Calculated properties

Formula, Symmetry, System, Functional, Remark, Result
(100)-oriented TiN with 16.8 × 10¹⁴ hydrogen atoms/cm² added to its bare surface, -, "recoil ejection of NH3 from the surface, NH₃ recoiling as a unit along the outward normal, bound to the surface by 1 N–Ti bond, its N initially 0.49 Å below the uppermost atom, 0.71 nm² supercell at 0 K", RPBE on r2SCAN geometries, not checked against measurements, frozen-geometry removal energy E_rem of neutral NH₃ 1.01 eV
Ge4Se3S, P-1, "Ga on Ge's site, an ordered alloy, on the 2i site with 1 S + 2 Se neighbours at a mean 2.53 Å", DD-RSH-CAM, a charge may not be stable; this method missed its lab check, (+1/0) level relative to the valence band maximum 0.38 eV; (+1/0) level's depth below the conduction band minimum 1.03 eV; (0/−1) level relative to the valence band maximum 0.51 eV; (0/−1) level's depth below the conduction band minimum 0.90 eV
Ag impurity at the coincidence-matched Ru(0001)/Ta(110) (bcc) heterointerface, -, "one solute per 0.76 nm² of interface, lattice-matched at 6:5 surface cells with a 19.5° twist, mismatch strain of 0.2% and -1.8% taken up by Ta", DFT (r2SCAN), "not checked against measurements; an idealized interface, with no sites tried inside the Ta; the conductor would break within itself first", "solute free-surface segregation energy, Ru fracture surface vs bulk Ru substitutional site (negative if favourable) -1.89 eV"
lead at the coincidence-lattice interface of copper (111) with the nitrogen-terminated (111) face of TiN, -, "site of lowest segregation energy, one solute atom per 0.66 nm², near-coincidence match of 4:3 surface cells, in-plane rotation 30°, misfit accommodated by straining TiN -2.4% and -2.4%", DFT (r2SCAN), "an idealized interface, with no sites tried inside the TiN", shortest Pb–Cu interatomic distance involving the solute 2.63 Å; Bader charge of the Pb solute 0.13 e; site volume of the Pb solute from Voronoi tessellation 13.2 Å^3
adsorbate-free InAs(110), -, "reaction H2O → OH* + H* (dissociative adsorption), slab model with a 1.57 nm² lateral cell", transition-state theory on HSE06-D3(BJ)//r2SCAN+rVV10, r2SCAN+rVV10 missed its lab check on barriers, "log rate (base 10, s⁻¹ per free site) with the gas at 1 Torr as the initial state, at 100 °C -7.9; log rate (base 10, s⁻¹ per free site) with the gas at 1 Torr as the initial state, at 200 °C -5.7; log rate (base 10, s⁻¹ per free site) with the gas at 1 Torr as the initial state, at 300 °C -4.2; log rate (base 10, s⁻¹ per free site) with the gas at 1 Torr as the initial state, at 400 °C -3.2; log10 k (s⁻¹) for barrier crossing from the adsorbed state, 100 °C -7.7; log10 k (s⁻¹) for barrier crossing from the adsorbed state, 200 °C -3.4"
interstitial sulfur beneath the stepped Rh(211) surface, -, "most stable subsurface site within 2.15 Å of the surface, 1.4 S per nm²", rev-vdW-DF2, this method missed its lab check on pure metals; a host atom moved far off its site, S absorption energy relative to H₂S(g) − H₂(g) (negative if exothermic) 0.01 eV; E − E(S on surface) 2.69 eV
amorphous indium gallium zinc oxide with an atomic ratio of In:Ga:Zn = 1:2:1, -, "O atom (bonded to 3 Ga; 3.79 Å from the defect) at interstitial H (charge -1; as a hydroxyl; nearest metals Zn at 2.3 Å, Zn at 2.4 Å, Ga at 2.6 Å, Zn at 2.8 Å and Ga at 3.1 Å)", LAK on r2SCAN geometries, "such values missed their lab check; a learned potential made the glass; metals trap two of the electrons, and in HSE06 such forms are almost never as stable as charge +1", ¹⁷O quadrupole coupling constant (C_Q) 4.15 MHz
"OH/H-terminated AlN(101̄0) (one OH on each surface Al, one H on each surface N)", -, "band of the O-H stretch of weakly hydrogen-bonded OH bonded to Al and Mo (one mode per cell) at the reacting site after the step O-H* + MoO2Cl2 → O-MoO2Cl* + HCl, computational cell 0.9 nm² in area", r2SCAN+rVV10, the product may have lower forms, mean bond length ⟨r⟩ of the stretching bonds 0.968 Å; Cartesian force constant of the bonded pair projected onto the bond axis 46.7 eV/Å²; H-bond length d(H···O) 2.31 Å
the reaction Zr(CH3O)(MeCp)(CH3)* → Zr(CH3O)(MeCp)* + CH3* on Al-terminated D023-ZrAl3(110), -, -, harmonic transition-state theory on r2SCAN+rVV10//rev-vdW-DF2, the same calculation in rev-vdW-DF2 missed its lab check on barriers, "log10 of the rate constant of the forward reaction in s⁻¹ at 200 °C 9.5; log10 of the rate constant of the forward reaction in s⁻¹ at 300 °C 10.2; log10 of the rate constant of the forward reaction in s⁻¹ at 400 °C 10.7; log10 k_b (s⁻¹ per site, unit coverages) at 300 °C 7.2"
"Si–C scission in SiF₃–CH=CH₂ by aqueous OH⁻ (low-k film cluster model, as made or after plasma exposure)", -, "3 extra explicit H2O, [etchant] = 1 M, associative pathway", r2SCAN-D4/SMD//B3LYP-D4, this method missed its lab check, "Gibbs energy change ΔG for forming the prereaction complex from the separated reactants at 25 °C 31.0 kJ mol⁻¹; free energy of intermediate 1 (adduct) at 25 °C with respect to the separated reactants -56.5 kJ mol⁻¹; G_rel(TS2) at 25 °C (Si–O bond making, isolated reactants = 0) -15.6 kJ mol⁻¹; Gibbs free energy of the second intermediate (adduct) relative to the separated reactants at 25 °C -16.8 kJ mol⁻¹; third-transition-state Gibbs energy measured from the separated reactants, for breaking of the Si-C bond and transfer of H, 25 °C 54.9 kJ mol⁻¹; G_rel of the product complex (25 °C, reference: infinitely separated reactants) -150.6 kJ mol⁻¹"
Si(001)-(2×1)-H surface with the in-plane lattice strained +3.0% from its unstrained value, -, "reaction BH3(g) + H* → BH2* + H2(g) (exchange with a surface group; the two bonds swap partners) at a surface Si atom, slab model with a 2.51 nm² lateral cell", ωB97M-V//r2SCAN+rVV10 with a CCSD(T) cluster correction, not checked against measurements; a higher saddle may lie on the way; the saddle covers only a later part of the step; the saddle covers only part of the step, reverse activation barrier measured from the adsorbed final state 0.02 eV
bare monoclinic ZrO2(-111), -, "surface Zr atom (bonded to 5 O, and to C of the adsorbate; 0.9 Å below the adsorbate-free surface's top heavy atom) beside the adsorbed product of the step ZnEt* → Zn* + Et* (earlier: ZnEt2 dissociates at its bond to Et), coverage 0.75 per nm²", HSE06 ΔSCF on r2SCAN+rVV10 geometries, "its lab check passed, but had no case like this; the product may have lower forms; less sure for a transition metal in a compound", Zr 3d5/2 chemical shift referenced to the substrate's own Zr 3d5/2 line -0.05 eV
cleavage of the Si–N bond of the silicon nitride cluster model SiF₃-N(SiH₃)₂ by H₃PO₄ in aqueous solution, -, "no additional explicit waters, 1 M etchant, associative pathway", ωB97M-V/SMD//B3LYP-D4, this method missed its lab check, "electronic energy of the reactant complex relative to the isolated reactants -25.0 kJ mol⁻¹; ΔE_elec of TS1 (Si-O formation) vs. separated reactants -28.0 kJ mol⁻¹; relative electronic energy of the first intermediate (adduct, separated reactants = 0) -37.4 kJ mol⁻¹; second-step (H transfer) transition-state electronic energy relative to the reactants at infinite separation -5.5 kJ mol⁻¹; electronic energy of the second reaction intermediate (adduct) measured from the reactants at infinite separation -50.5 kJ mol⁻¹; TS3 electronic energy (Si-N bond breaks, vs. free reactants) -30.8 kJ mol⁻¹"
Co_Mo with an adjacent Te vacancy in freestanding single-layer 2H-MoTe₂, -, -, dielectric-dependent range-separated hybrid r2SCAN, -, stable defect charge q (E_F = midgap) 0.00 e; highest stable charge state 1 e; lower limit of the stable charge-state range -2 e
amorphous In-Ga-O with In:Ga = 2:1, -, "In atom (bonded to 6 O at 2.04 to 2.48 Å), defect-free, melt-quenched sample 8", LAK on r2SCAN geometries, "such values missed their lab check, which had only other elements; a learned potential made the glass", ¹¹⁵In quadrupolar coupling constant C_Q -187 MHz
HfSiO4, I41/amd, "F on O's site next to Si on Hf's site, charge +1, atom: F with 1 Si at 1.65 Å and 1 Hf at 2.44 Å, part of the defect", r2SCAN ΔSCF, "such values missed their lab check, which had only other elements", "F 1s BE shift referenced to the fluorine-on-oxygen defect with charge +1 -0.90 eV; initial-state term of ΔE_B(F 1s) (reference: F on the O site, defect charge +1) -0.92 eV; final-state contribution to the F 1s core-level shift relative to F on the O site in charge state +1 0.02 eV"